[DD-r²SCAN + one-dimensional multiphonon theory with HSE06 coupling] zincblende silicon carbide, Co_Si, net spin 0 μB at charge +1 and 1 μB at charge 0 (remark: a lower electronic state was found; from an extrapolated curve; other routes probably dominate; such values missed their lab check badly, and real capture can be far faster): direct multiphonon capture cross-section at 300 K (electron capture at charge +1) = 1e-18 cm²
[r²SCAN + one-dimensional multiphonon theory with HSE06 coupling] silicon (Si), nearest-neighbor Au_Si–Se_Si pair, net spin 2 μB at charge +1 and 1 μB at charge 0 (remark: the spin is unsure; the carrier changes its orbital on the way; from an extrapolated curve; other routes probably dominate; such values missed their lab check badly, and real capture can be far faster): direct multiphonon capture cross-section at 300 K (electron capture at charge +1) = 1.5e-18 cm²
[DD-r²SCAN + one-dimensional multiphonon theory with HSE06 coupling] monoclinic hafnium oxide in P21/c, nearest-neighbor Al_Hf–Al_Hf pair, net spin 1 μB at charge +1 and 0 μB at charge 0 (remark: the same atoms are lower as another defect; the host also self-traps holes; from an extrapolated curve; near or past the s-wave limit, so it only shows fast capture; such values missed their lab check badly, and real capture can be far faster): direct multiphonon capture cross-section at 300 K (hole capture at charge 0) = 1.6e-14 cm²
[DD-r²SCAN + one-dimensional multiphonon theory with HSE06 coupling] α-alumina in R-3c, Te_O, net spin 1 μB at charge -1 and 0 μB at charge -2 (remark: one charge is never the lowest (negative U); such values missed their lab check badly, and real capture can be far faster): direct multiphonon capture cross-section at 300 K (electron capture at charge -1) = 3.1e-16 cm²
[HISS + one-dimensional multiphonon theory with HSE06 coupling] wurtzite GaN in P63mc, Li on Ga's site next to Sc on Ga's site, net spin 3 μB at charge +1 and 2 μB at charge 0 (remark: the same atoms are lower as another defect; the spin is unsure; such values missed their lab check badly, and real capture can be far faster): direct multiphonon capture cross-section at 300 K (hole capture at charge 0) = 2.2e-15 cm²
[HISS + one-dimensional multiphonon theory with HSE06 coupling] gallium arsenide (GaAs), nearest-neighbor N_As–Va_As pair, net spin 1 μB at charge 0 and 0 μB at charge -1, in a metastable form at charge 0 (remark: one charge is never the lowest (negative U); one vibration describes it poorly; from an extrapolated curve; such values missed their lab check badly, and real capture can be far faster): direct multiphonon capture cross-section at 300 K (hole capture at charge -1) = 4.5e-15 cm²
[HISS + one-dimensional multiphonon theory with HSE06 coupling] IGZO (InGaZnO4) in P2/m, nearest-neighbor Si_Ga–Va_Ga pair, with its cations ordered, net spin 1 μB at charge -1 and 0 μB at charge -2, in a metastable form at charge -1 (remark: one charge is never the lowest (negative U); from an extrapolated curve; near or past the s-wave limit, so it only shows fast capture; depends on where the coupling is taken; such values missed their lab check badly, and real capture can be far faster): direct multiphonon capture cross-section at 300 K (hole capture at charge -2) = 9.9e-15 cm²